## gaseous InMe2(NMe3), name: dimethyl(trimethylamine)indium
ωB97M-V//ωB97X-D3(BJ) results
remark: not checked against measurements
vertical IE: 5.89 eV
adiabatic ionization energy: 4.91 eV
EA_vert: 0.24 eV
EA (adiabatic): 0.83 eV
E(neutral) − E(anion) at the anion's equilibrium geometry: 1.22 eV

## gas-phase dissociative electron attachment e⁻ + AlMe → Al + CH3⁻
ωB97M-V//ωB97X-D3(BJ) results
remark: not checked against measurements
0 K thermochemical limit for the reaction: 3.07 eV

## amorphous InGaZnO_x (In/Ga/Zn molar ratio 2/2/1), O atom (bonded to 3 In and 1 Zn; 3.46 Å from the defect) at interstitial H (charge -1; as H on metal; nearest metals In at 1.8 Å, Ga at 1.9 Å, Zn at 3.3 Å, In at 3.4 Å and In at 3.4 Å)
LAK on r2SCAN geometries results
remark: such values missed their lab check; a learned potential made the glass; usually not the lowest form at this charge; includes a lasting rearrangement of the glass
C_Q(¹⁷O): 2.32 MHz

## PH3 on hydroxylated hexagonal La2O3(0001) at 10.0 OH nm⁻², intact molecule, surface coverage 0.83 nm^-2
ωB97M-V//r2SCAN+rVV10 results
remark: not checked against measurements; one of several forms of this termination; the surface is metastable, as it has a lower form; a bond of the surface opens
energy of adsorption, negative when adsorption is favorable: -0.37 eV

## amorphous Si3N4 with 4.3 NH2 and 4.3 NH per nm², butyltrihydroxysilane adsorbed, 1.16 nm² cell
transition-state theory on r2SCAN+rVV10 results
remark: not checked against measurements; one patch of a glass that a learned potential made; the slab has a lower form
Arrhenius activation energy of molecular desorption at 250 °C: 1.34 eV
base-10 logarithm of the Arrhenius A factor for non-dissociative desorption in s⁻¹ at 250 °C: 20.2
150 °C rate constant for desorption as the intact molecule, as log10(k/s⁻¹): 4.1
250 °C rate constant for desorption as the intact molecule, as log10(k/s⁻¹): 7.2
350 °C rate constant for desorption as the intact molecule, as log10(k/s⁻¹): 9.3
450 °C rate constant for desorption as the intact molecule, as log10(k/s⁻¹): 10.8

## ZnCl2 (bulk) (Pna21), etch reaction ZnCl2(s) + 2 CH3OH(g) → Zn(OCH3)2(g) + 2 HCl(g)
r2SCAN+rVV10 results
overall energy of reaction per atom etched: 3.70 eV

## gaseous GeCl2(OEt)⁺, singlet, cation of: dichloro(ethoxo)germanium
ωB97X-D3(BJ) results
shortest Ge–Cl bond length (central atom to ligand): 2.039 Å
longest Ge–Cl distance from the central atom to a ligand: 2.050 Å
distance between Ge and O: 1.683 Å
∠Cl–Ge–Cl: 120 degrees
smallest Cl–Ge–O valence angle: 118 degrees
maximum Cl-Ge-O angle: 122 degrees

## amorphous SiO2 film surface with an areal OH density of 4.1/nm², reaction O-H* + Ru(tmm)(CO)3 → O-Ru(CO)3(tmm·H)* (Ru(tmm)(CO)3 = tricarbonyl(trimethylenemethane)ruthenium) at a full inhibitor layer of butanoic acid (bound by nPrCOOH + OH* → C4H7O2* + H2O; 3.4 per nm²), less one molecule per cell,, 1.45 nm² supercell, gas pressure 10 Pa
transition-state theory on optB88-vdW//r2SCAN+rVV10 results
remark: not checked against measurements; an unconfirmed saddle; one patch of a glass that a learned potential made; the slab has a lower form; with estimated vibrations
Arrhenius Ea of the reaction from the adsorbed state at 250 °C: 0.88 eV
log10 of the forward rate constant from the adsorbed state (s⁻¹) at 250 °C: 3.7
log10 of the reverse rate constant in s⁻¹ at 250 °C: 2.6
log₁₀ of the forward reaction rate per surface site (s⁻¹) at 250 °C, back reaction ignored: -3.1

## HCHO adsorbed on the Si-terminated Mo3Si(110) surface
rev-vdW-DF2 results
ZPE change on adsorption: 0.08 eV
q_ads (Bader): -1.02 e
adsorption-induced work function change at a coverage of one adsorbate per 1.35 nm²: 0.02 eV
maximum harmonic vibrational wavenumber of the adsorbate: 2932 cm⁻¹

## Si(100)-(2×1), with one H on each dimer atom, surface Si atom (bonded to H and 2 Si, and to C of the adsorbate; 0.1 Å above the adsorbate-free surface's top heavy atom) beside reacted acetic acid (inserted into a surface Si-Si bond), coverage 0.85 per nm²
PBEsol ΔSCF on r2SCAN+rVV10 geometries results
remark: other products may be lower
Si 2p3/2 XPS binding energy referred to the vacuum level of the surface before adsorption and calibrated to a single measured peak: 104.37 eV
Si 2p3/2 binding energy shift relative to the substrate peak: 0.38 eV

## the reaction SiCl* + H* → HCl* + Si* on Co(0001)
RPBE//rev-vdW-DF2 results
remark: not checked against measurements
ΔrE for separately adsorbed species: 1.88 eV

## osmium (P63/mmc), slip by 1/3[1-100] on the (0001) plane, 3% tensile strain normal to the plane, including the work done against the constant normal stress
RPBE on r2SCAN geometries results
remark: not checked against measurements
unstable SFE with out-of-plane relaxation only: 886 mJ/m²
generalized stacking fault energy (GSFE) at the end of the slip path, relaxed only normal to the fault plane: 524 mJ/m²

## Hf2Si (I4/mcm), interstitial Si
r²SCAN results
remark: not checked against measurements; a lower path may exist
migration volume in the basal plane: 4.2 Å³
in-plane attempt frequency ν* (Vineyard), basal plane: 2.5 THz
absolute value of the imaginary vibrational frequency at the transition state for diffusion within the basal plane: 2.1 THz

## clean MgO(100), C atom (bonded to 3 H and C; one of 2 alike) of intact adsorbed acetylacetone (enol), adsorbate coverage of 0.71 per nm²
PBEsol ΔSCF on r2SCAN+rVV10 geometries results
remark: not checked against measurements; at best metastable, as a reacted form is lower
C 1s binding energy shift relative to C bonded to 3 H and C in gas-phase Hacac (1.50 Å from its heavy neighbor): -0.48 eV

## amorphous Al2O3 film surface with an areal OH density of 7.2/nm², reaction PhCOOH → C7H5O2* + H* (by O-H scission; PhCOOH = benzoic acid), in-plane cell area 1.11 nm²
rev-vdW-DF2//r2SCAN+rVV10 results
remark: r2SCAN+rVV10 missed its lab check on barriers; includes a surface proton's move; one patch of a glass that a learned potential made; other bonds change too; the slab has a lower form
activation barrier from the adsorbed state: 0.29 eV

## reaction InHFCl(g) + e⁻ → InHF(g) + Cl⁻(g)
r2SCAN-D4//ωB97X-D3(BJ) results
remark: not checked against measurements
0 K thermochemical limit for the reaction: 0.27 eV

## wurtzite ZnO (P63mc), Pt on Zn's site, in the growth that favours it most, with chemical potentials relative to the elements of 0 eV for Pt and -2.18 eV for Zn
r2SCAN with HSE06 band edges results
remark: an unsure finite-size correction; not checked against measurements
defect formation energy of the +3 charge state for EF at the valence band edge: 0.28 eV

## the reaction Ta(N(CH3)2)4N* → Ta(N(CH3)2)3N* + N(CH3)2* on N-terminated ε-TaN(10-11)
r2SCAN+rVV10//rev-vdW-DF2 results
remark: this method puts whole depositions too far uphill
ΔrE for separately adsorbed species: -1.77 eV

## O vacancy with added F near the interface of orthorhombic Hf0.5Zr0.5O2(100) on amorphous SiO2, depth into orthorhombic Hf0.5Zr0.5O2 from interface 1: 0.7 Å
HSE06 results
remark: one site in one model; this method missed its lab check
91Zr isotropic hyperfine interaction at the main spin-bearing atom, charge state 0: 106.3 MHz

## loss of PF3 from IrH(PF3)4 to give IrH(PF3)3 in the gas phase
r2SCAN-D4//ωB97X-D3(BJ) results
remark: not checked against measurements
bond dissociation energy (BDE) at 0 K: 1.95 eV

## hydrolytic Si–N scission by the acid H3O⁺(aq) in a Si(NH2)2F-NHSiH3 cluster representing silicon nitride, explicit solvation by 3 further H2O, 1 mol dm⁻³ etchant, by an associative mechanism
PBE0-D3(BJ)/SMD//B3LYP-D4 results
remark: this method missed its lab check
relative Gibbs energy of TS4 (Si-O bond forming, 25 °C, separated reactants = 0): -35.7 kJ/mol
G_rel of the 4th intermediate (adduct, 25 °C, separated reactants as reference): -48.5 kJ/mol
free energy of TS5 (3 H transfers) relative to isolated reactants at 25 °C: -33.8 kJ/mol
G(fifth intermediate, adduct) − G(separated reactants) at 25 °C: -90.2 kJ/mol
Gibbs energy of the sixth activated complex (Si-N cleavage) minus the summed Gibbs energies of the isolated reactants at 25 °C: -62.4 kJ/mol
product-complex free energy at 25 °C, referenced to the free reactants: -98.6 kJ/mol

## Nb2La3N6 (I4/mmm), geometry optimized at the r²SCAN level
HSE06 + Boltzmann transport with a constant mean free path results
remark: the same calculation in r2SCAN missed its lab check; so anisotropic that a polycrystal's value can lie far from the mean; numerically unsure, as it hardly conducts in one direction
apparent carrier conc. n_Hall at 295 K (from magnitude of avg. RH): 0.788 ×10²² cm⁻³

## SiHCl3_ads → SiCl3_ads + H_ads on silicon-terminated CoSi2(111)
optB88-vdW//rev-vdW-DF2 results
remark: not checked against measurements
ΔrE for separately adsorbed species: -0.86 eV

## gas-phase dissociation Se(SiMe3)F → SeF + SiMe3
PBE0-D3(BJ)//ωB97X-D3(BJ) results
remark: not checked against measurements
bond dissociation energy (BDE) at 0 K: 3.30 eV

## 2H-molybdenum(IV) selenide (P63/mmc), Zr on the Mo site
DD-RSH-CAM results
remark: a lower state may be missing
maximum stable charge state: 0.00 e

## amorphous InGaZnO4 (a-InGaZnO4), Zn atom (bonded to 5 O; 3.91 Å from the defect) at interstitial H (charge -1; as H on metal; nearest metals Zn at 1.6 Å, In at 1.9 Å, Zn at 2.6 Å, Ga at 3.0 Å and In at 3.3 Å)
r²SCAN results
remark: not checked against measurements; a learned potential made the glass; usually not the lowest form at this charge; without the cell's charged background, about 0.2 eV higher per unit of positive charge; with the core hole its sign may differ
initial-state ΔBE(Zn 1s) vs. the Zn mean in the defect-free film: -0.12 eV
initial-state ΔBE(Zn 1s) vs. the same atom without the defect: -0.39 eV

## loss of OH from NiCl(OH) to give NiCl in the gas phase
PBE0-D3(BJ)//ωB97X-D3(BJ) results
remark: not checked against measurements
bond dissociation energy (BDE) at 0 K: 3.74 eV

## interstitial O at the asymmetric 35.4° grain boundary (1 -4 1)/(-11 -4 5) (Σ27) in fcc Cu, site ranked 1 of 91 from the most stable by a learned potential, 1.23 solute atoms per nm²
PBEsol results
remark: not checked against measurements
solute segregation energy with respect to the most stable solute site in bulk Cu (negative for attraction): -1.32 eV

## otherwise H-covered InN(0001), reaction NH2* + H* → NH* + H2(g) (elimination from an adsorbed fragment; the group's H leaves with the other site's H) at two neighbouring top atoms (In-NH2 and In-H), H on three top atoms in four, 1.30 nm² cell
RPBE//r2SCAN+rVV10 results
remark: not checked against measurements; the surface rearranged as it relaxed
ΔE‡: 1.69 eV
Ea,rev (from adsorbed products): 0.74 eV

## atomic H on the Si-terminated tetragonal WSi2(112) surface, hydrogen in the energetically favored site, area density 1.2 nm⁻²
BEEF-vdW on rescaled rev-vdW-DF2 geometries results
remark: the same calculation in rev-vdW-DF2 missed its lab check on pure metals
ΔE_H = E(H*) − E(*) − ½ E(H2, gas): -0.58 eV

## gas-phase reaction Al(OEt)3 → AlH(OEt)2 + MeCHO
ωB97M(2)//PBE0-D3(BJ) results
remark: not checked against measurements
enthalpy change of the reaction at 298 K: 182.0 kJ/mol

## reaction HOBr(g) + e⁻ → BrO(g) + H⁻(g)
r2SCAN-D4//ωB97X-D3(BJ) results
remark: not checked against measurements
0 K thermochemical limit for the reaction: 3.19 eV